Computed values

We ran rev-vdW-DF2 on an ordered monolayer of the thiol C18H38S (R-SH → RS* + ½ H2, R = octadecyl) on adsorbate-free TiC(100) (3.57 molecules per nm², 1 per cell) (remark: this kind of calculation missed its lab check; such changes were mostly too negative) and found that its change in work function after coating (Δφ) is -1.79 eV. We ran DD-RSH-CAM on Mn$_{\mathrm{i}}$ in CdI2-type HfS$_2$ (remark: this charge state isn't settled) and found that its d$_{min}$(Mn–S), q = +2 is 2.56 Å. When Sb_2/MgO(100) (clean surface) (lowest flat-lying form) is calculated with r2SCAN+rVV10 (remark: the flat form isn't level), the shortest Sb-Sb distance in the cluster is 2.53 Å, the shortest adsorbate–O(surface) distance is 2.33 Å, the net Bader charge of the cluster is -0.15 e, the net Hirshfeld spin moment of the cluster is 0.0 μB and the cluster–substrate binding energy excluding the relaxation of the detached cluster (positive = bound) is 0.75 eV. When the etch step (*N)2(*NH)SiF + HCl(g) → (*N)(*NH)SiClF + *NH (HCl breaking the Si-N back bond (to *N)) on non-crystalline Si$_3$N$_4$ with surface concentrations [NH$_2$] = 4.3 nm⁻² and [NH] = 4.3 nm⁻² (at the Si that starts bonded to F at 1.61, N at 1.70, N at 1.78 and N at 1.82 Å, whose 1.78 Å bond breaks, 1.16 nm² cell) is calculated with RPBE//r2SCAN+rVV10 (remark: r2SCAN+rVV10 missed its lab check on barriers; a higher saddle may lie on the way; its edge-sharing tetrahedra may be unusually reactive; one patch of a glass that a learned potential made; one site of one small amorphous model; the saddle covers only part of the step; the surface is metastable, as it has a lower form), the saddle-point energy relative to the separated-reactant asymptote is 0.80 eV and the back-reaction barrier is 1.06 eV. We ran optB86b-vdW on r2SCAN geometries on Sb on Ta's site in Ta2C [P-3m1] (remark: not checked against measurements) and found that its defect formation energy of dissolved Sb, chemical potentials fixed by bulk Sb and bulk Ta is 3.91 eV. We ran optB88-vdW on rev-vdW-DF2 geometries on an ordered monolayer of the sulfonic acid C8H18O3S (R-SO3H → RSO3* + H*, R = octyl, H* on a surface anion) on bare GaN(10-10) (3.04 molecules per nm², 1 per cell) (remark: not checked against measurements) and found that its reaction energy per molecule relative to the uncoated surface and gas-phase molecules (negative = favorable) is -4.79 eV. We ran HSE06 hybrid DFT on interstitial H near the SiO$_2$/GaN(1$\bar{1}$00) interface (3.3 Å into the amorphous SiO2 from interface 1, bonded to 1 O at charge +1, bonded to 1 Si at charge -1) (remark: one site in one model; a metastable level; this method missed its lab check; includes rebonding) and found that its ΔQ (0/-1) is 6.5 amu^½ Å. When W replacing Hf near the interface of amorphous HfO$_2$ on a single WSe$_2$ layer (5.9 Å into the amorphous HfO2 from interface 1, at a site bonded to 7 O) is calculated with HSE06+D3(BJ) (remark: one site in one model; one charge is only metastable; the glass itself may hold the carrier; not converged with the cell's size; this method missed its lab check; includes rebonding), the vertical -1→0 CTL above the VBM of 1L WSe$_2$ is 1.10 eV, the reorganization energy in the final charge state, q = -1 → 0 is 0.99 eV and the ΔQ (0/-1) is 10.5 amu^½ Å. When Zr$_{\mathrm{Bi}}$ in alpha-Bi$_2$Te$_3$ is calculated with DD-RSH-CAM + a hydrogenic model with r2SCAN's band mass (remark: spin-orbit coupling matters here, and is left out; less sure for a partly filled d or f shell; this method missed its lab check), the transition level ε(1+/0) measured from the VBM is 0.70 eV and the transition level ε(1+/0) measured down from the CBM is 0.00 eV. When atomic O adsorbed on Si-terminated Mo3Si(110) precovered with 3.0 CO per nm² (1.35 nm² cell) is calculated with RPBE//rev-vdW-DF2 (remark: the same calculation in rev-vdW-DF2 missed its lab check on clean surfaces), the E$_f$ (vs. H$_2$O(g), H$_2$(g)) is -0.34 eV and the E$_{ads}$ − E$_{ads}$(clean surface), positive if weaker is -0.09 eV. We ran r2SCAN ΔSCF on a metal with a share of the trapped electrons at an O vacancy holding one H (charge -1; with two electrons trapped on metals) in amorphous InGaZnO4 (cooled at 3 K/ps) (remark: not checked against measurements; a learned potential made the glass; without the cell's charged background, about 0.2 eV higher per unit of positive charge; some sites may ionize in a larger cell; some sites include a lasting rearrangement of the glass; most sites are probably less stable than at charge +1) and found that its avg. ΔBE(Ga 2p) (24 Ga sites, vs. mean Ga BE of the defect-free film) is -0.51 eV, its lower end of the range of Ga 2p binding-energy shifts ΔE$_b$ at 24 Ga sites (zero at the Ga mean of the film without defects) is -0.95 eV, its Ga 2p chemical shift with respect to the average Ga 2p binding energy in the defect-free film, highest of 24 sites where that atom is gallium is -0.15 eV, its avg. ΔBE(In 3d) (23 In sites, vs. mean In BE of the defect-free film) is -0.32 eV, its lower end of the range of In 3d binding-energy shifts ΔE$_b$ at 23 In sites (zero at the In mean of the film without defects) is -0.60 eV and its In 3d chemical shift with respect to the average In 3d binding energy in the defect-free film, highest of 23 sites where that atom is indium is 0.12 eV. We ran r2SCAN with half a core hole on an O atom (neighbours Zn at 1.99 Å (which has 3 O), Zn at 2.01 Å (4 O), In at 2.14 Å (5 O), In at 2.19 Å (6 O); 3.48 Å from the defect) at an O vacancy (charge +2; the missing O was bonded to 2 In and 1 Zn; nearest metals In at 2.1 Å, Zn at 2.2 Å, In at 2.3 Å, Zn at 2.6 Å and Zn at 3.2 Å) in amorphous In-Zn oxide (In:Zn = 1:2) (1 eV broadening, energy scale calibrated to ZnO's measured peak) (remark: not checked against measurements; a learned potential made the glass) and found that its O K-edge absorption cross section at the 1st of 3 peaks is 1.03 Mb, its O K-edge XAS intensity at the top of peak 2 of 3 (as a cross section) is 0.86 Mb and its O K-edge XAS peak height (absolute cross section, 3rd of 3 peaks) is 0.74 Mb. When a GaS multilayer of 4 layers with stacking sequence AbbA, CaaC, AbbA, BaaB (sites lettered from the bottom, anions in capitals) is calculated with rev-vdW-DF2 (remark: not checked against measurements), the van der Waals gap between the facing atomic planes of layers 1 and 2 from the bottom is 3.133 Å, the van der Waals gap between the facing atomic planes of layers 2 and 3 from the bottom is 3.125 Å and the van der Waals gap between the facing atomic planes of layers 3 and 4 from the bottom is 3.162 Å. We ran LC-ωPBE-D3(BJ)/SMD//B3LYP-D4 on the Si(OSiH$_3$)$_2$(SiH$_3$)-H cluster (model of silicon's native oxide) with its Si-H bond oxidized by H$_2$O$_2$ and HF in aqueous solution (3 further explicit waters, etchant at 1 mol/L, its parts already together, multistep oxidation) (remark: this method missed its lab check) and found that its activation free energy at 25 °C (largest rise from the reactants or any earlier minimum) is 144.9 kJ/mol and its decadic logarithm of the Eyring–Polanyi rate per bond in s⁻¹ at 25 °C with the pre-formed etchant complex at 1 mol dm⁻³ is -12.6. We ran rev-vdW-DF2//r2SCAN+rVV10 on HF/anatase-TiO$_2$(001) (coverage 7.0 nm⁻², clean starting surface) (1.28 nm² cell) (remark: a rebuilt layer, which a real surface needn't reach; the starting surface has a lower form) and found that its vacuum-level shift ΔE$_{vac}$ from the unmodified surface, with the slab-interior potential as reference is 0.27 eV. When rutile GeO$_2$ (P42/mnm) with H at 1.04% of the O positions and a dopant density of 7.5 × 10²⁰ /cm³ (periodic array of neutral dopants, at the undoped r2SCAN lattice, no spin-orbit coupling) is calculated with r2SCAN meta-GGA (remark: the same calculation in HSE06 missed its lab check), the calculated bandgap shift upon doping, measured between the host-like band edges is 0.130 eV. We ran PBE0-D3(BJ) on r2SCAN+rVV10 geometries on the reaction La-O + H2 → La-H + H-O of one molecule with one La-O bond in amorphous La2Si2O7 (at one 2.53 Å bond picked as typical, with the attacked La bonded to 8 O, and the leaving O to 4 La at angles of 93°, 103° and 111° to the bond) (remark: a learned potential made the glass) and found that its calculated zone-centre energy gap of the cell prior to the molecule's arrival is 6.69 eV, its calculated zone-center band gap of the supercell with the intact molecule next to the reaction site is 6.75 eV, its calculated transition-state band gap at Γ is 5.46 eV and its calculated Γ-point band gap of the product supercell is 5.46 eV. We ran PBEsol on r2SCAN geometries on indium diffusion by exchange with a vacancy in RhAl [Pm$\bar{3}$m] (on Al's site, paired with a vacancy of Al) (remark: not checked against measurements; activation energies built on it missed their lab check) and found that its migration barrier in all three dimensions is 2.19 eV and its maximum saddle-point energy of the dopant-moving jumps, with the lowest dopant–vacancy pair as zero is 2.19 eV. We ran r2SCAN meta-GGA on a Ga atom (bonded to 4 O; 3.72 Å from the defect) at an O vacancy holding one H (charge +1; as H on metal; the missing O was bonded to 2 Ga and 1 Zn; nearest metals Ga at 1.8 Å, Zn at 2.1 Å, Ga at 2.7 Å, Ga at 3.6 Å and Ga at 3.6 Å) in amorphous ternary oxide containing gallium and zinc in a mole ratio of 2 to 1 (remark: such values missed their lab check; a learned potential made the glass) and found that its quadrupole interaction constant C_Q of the ⁷¹Ga nucleus is 24.0 MHz and its η$_Q$ is 0.74. When a Zn atom (bonded to 4 O; 2.82 Å from the defect) at interstitial H (charge -1; as H on metal; nearest metals Ga at 1.7 Å, Zn at 2.2 Å, In at 2.2 Å, Zn at 2.8 Å and In at 3.1 Å) in amorphous In-Ga-Zn oxide (In:Ga:Zn = 1:1:2) is calculated with LAK on r2SCAN geometries (remark: such values missed their lab check; a learned potential made the glass; usually not the lowest form at this charge), the C_Q(⁶⁷Zn) is 13.2 MHz. We ran r2SCAN + T-matrix and Boltzmann transport on Ti$_{\mathrm{C}}$ in zinc-blende SiC (charge +1, 1 unpaired electron, Ti relaxed off the site, like an interstitial beside a vacancy, no free-carrier scattering, 1e20 defects/cm³) (remark: this method missed its lab check on dopants that give free carriers; leaves out scattering by the defect's spin or reorientation) and found that its mean phonon-defect scattering rate τ⁻¹ at 2 THz from the mass perturbation V$_M$ alone is 0.12 ns⁻¹, its mean phonon-defect scattering rate τ⁻¹ at 3 THz from the mass perturbation V$_M$ alone is 0.69 ns⁻¹, its mean phonon-defect scattering rate τ⁻¹ at 4 THz from the mass perturbation V$_M$ alone is 2.8 ns⁻¹, its mean phonon-defect scattering rate τ⁻¹ at 6 THz from the mass perturbation V$_M$ alone is 31 ns⁻¹, its mean phonon-defect scattering rate τ⁻¹ at 8 THz from the mass perturbation V$_M$ alone is 100 ns⁻¹ and its mean phonon-defect scattering rate τ⁻¹ at 12 THz from the mass perturbation V$_M$ alone is 38 ns⁻¹. We ran HSE06 hybrid DFT on a Ga vacancy near the interface of pseudomorphic Al0.5Ga0.5N on GaN(0001) (6.0 Å into the Al0.5Ga0.5N from interface 2, the N face, (000-1), of GaN against Al0.5Ga0.5N, at a site bonded to 4 N, Fermi level at the VBM of GaN, against α-Ga) (remark: one site in one model; the defect moves or rebonds away from this site; not converged with the cell's size; a hybrid's energy for a metal is a doubtful reference; not checked against measurements) and found that its formation energy, charge state +4 is 6.52 eV. We ran HSE06 hybrid DFT on the F$_{\mathrm{O}}$-In$_{\mathrm{Hf}}$ complex in m-HfO$_2$ (charge -1, spin 1/2, on the O site with 3 Hf at a mean 2.08 Å, about C1 symmetry, nucleus: In with 6 O at 2.16 to 2.41 Å and 1 F at 2.28 Å, part of the defect and with the most spin) (remark: this charge is never the stable one; the isotropic part lacks core polarization) and found that its A(¹¹⁵In) principal value (smallest in magnitude) is 12950 MHz, its principal ¹¹⁵In hyperfine coupling constant of intermediate magnitude is 12951 MHz and its largest-magnitude principal component of the indium-115 hyperfine interaction is 12988 MHz. We ran HISS on V_O–2H complex near the interface of a-ZrO$_2$ on a-SiO$_2$ (1.2 Å into the amorphous ZrO2 from interface 1) (remark: one site in one model; a metastable level in HSE06; the passivant doesn't stay bonded at the defect; the defect moves or rebonds away from this site; a nearby site is lower; a lower state of another sort isn't counted; the same calculation in HSE06 missed its lab check) and found that its (+4/+3) charge transition level above the a-ZrO$_2$ VBM is 4.67 eV. When Re$_{\mathrm{Zn}}$ in Zn$_2$SnO$_4$ [P4$_1$22] (on the 4a site with 6 O neighbours at a mean 2.13 Å) is calculated with HSE06 hybrid DFT (remark: spin-orbit coupling matters here, and is left out; less sure for a partly filled d or f shell; the host's gap may be too narrow), the transition level ε(4+/3+) measured from the VBM is 0.62 eV, the transition level ε(4+/3+) measured down from the CBM is 2.69 eV, the transition level ε(3+/2+) measured from the VBM is 1.11 eV and the transition level ε(3+/2+) measured down from the CBM is 2.20 eV. We ran optB88-vdW//rev-vdW-DF2 on the reaction MoH2(EtCp)2* → MoH(EtCp)2* + H* on Mo(110) precovered with 9.1 H per nm² (1.75 nm² cell) (remark: the same calculation in rev-vdW-DF2 missed its lab check on clean surfaces' barriers; an adsorbate's ring lies on the surface, and has nearly left its metal) and found that its E$_a$ from the adsorbed reactant is 0.28 eV. When an O atom (bonded to 3 Zn; 3.36 Å from the defect) at an O vacancy (charge +2; the missing O was bonded to 1 Ga and 3 Zn; nearest metals Ga at 2.1 Å, Zn at 2.4 Å, Zn at 2.4 Å, Zn at 2.6 Å and Zn at 3.3 Å) in amorphous Ga-Zn oxide (Ga:Zn = 1:2) is calculated with r2SCAN meta-GGA (remark: not checked against measurements; a learned potential made the glass; includes a lasting rearrangement of the glass; without the cell's charged background, about 0.2 eV higher per unit of positive charge; with the core hole its sign may differ), the O 1s binding energy shift without final-state effects, relative to the O average in the defect-free film is -0.23 eV and the initial-state O 1s core-level binding energy shift relative to the same atom in the defect-free structure is 0.03 eV. We ran rev-vdW-DF2 on the band of the bend of OH bonded to La and Si (the highest in wavenumber of 3 such; one mode per cell) at the reacting site before the step La-O-H* + Hf(NMe2)4 → La-O-Hf(NMe2)3* + HNMe2 (earlier: LaCp3 binds at O-H and loses Cp as CpH, then H2O replaces the grafted group's Cp with OH, releasing CpH (twice)) on α-cristobalite SiO2(101) with 4.9 single silanols per nm² (1.6 nm² cell) (remark: such values missed their lab check in r2SCAN+rVV10; other bonds also changed, which the equation doesn't show) and found that its harmonic frequency is 1113 cm^-1. When an O atom (bonded to 1 In, 1 Ga and 2 Zn; 3.60 Å from the defect) at an O vacancy with one H 2.3 Å away (charge -1; as H on metal; the missing O was bonded to 1 In, 2 Ga and 1 Zn; the metals nearest to the vacant site are Ga at 1.6 Å, In at 1.7 Å, Ga at 2.5 Å, Zn at 2.6 Å and In at 3.7 Å) in amorphous phase of In-Ga-Zn-O with 1:2:1 cation stoichiometry is calculated with r2SCAN meta-GGA (remark: such values missed their lab check; a learned potential made the glass; metals trap two of the electrons, and in HSE06 such forms are almost never as stable as charge +1), the ¹⁷O quadrupolar coupling constant C_Q is 1.47 MHz and the η$_Q$ is 0.72. When the Hf$_{\mathrm{Al}}$-S$_{\mathrm{N}}$ complex in wurtzite AlN [P6$_3$mc] (charge 0, spin 1, about C3v symmetry) is calculated with DD-PBE0 on HSE06 geometries, the net spin magnetization summed over all Al sites is 0.51 electrons, the net spin magnetization summed over all Hf sites is 0.90 electrons, the net spin magnetization summed over all N sites is 0.41 electrons and the net spin magnetization summed over all S sites is 0.18 electrons. When the recoil ejection of Ru from the surface of clean Ru(10$\bar{1}$0) (kick along the outward normal to the Ru atom, which has 8 Ru-Ru bonds to the surface and is outermost, 0.92 nm² cell at 0 K, one trajectory after a recoil of 8.388 eV) is calculated with r2SCAN molecular dynamics, the perpendicular kinetic energy E$_⊥$ of Ru at 14.47 fs is 7.34 eV, the perpendicular kinetic energy E$_⊥$ of Ru at 26.91 fs is 6.12 eV, the perpendicular kinetic energy E$_⊥$ of Ru at 43.72 fs is 4.49 eV, the perpendicular kinetic energy E$_⊥$ of Ru at 63.71 fs is 3.01 eV, the perpendicular kinetic energy E$_⊥$ of Ru at 84.07 fs is 2.00 eV and the perpendicular kinetic energy E$_⊥$ of Ru at 114.57 fs is 1.22 eV. We ran r2SCAN+rVV10 on one Ar atom in silicon-rich hydrogenated amorphous silicon nitride (SiN:H) with 13% H (modelled as Si52N56H16) (at one cell's lowest site, centred 2.22 Å from the nearest atom of the undisturbed glass, closest contact Ar to H 2.39 Å, at rest) (remark: the glass is a bond-switching model) and found that its ω$_{harm}$ of the guest (highest mode, fixed host) is 160 cm^-1, its guest harm. vib. freq. (2nd highest, glass fixed) is 120 cm^-1 and its 3rd highest harmonic normal-mode frequency of the gas species with the glass network fixed is 90 cm^-1.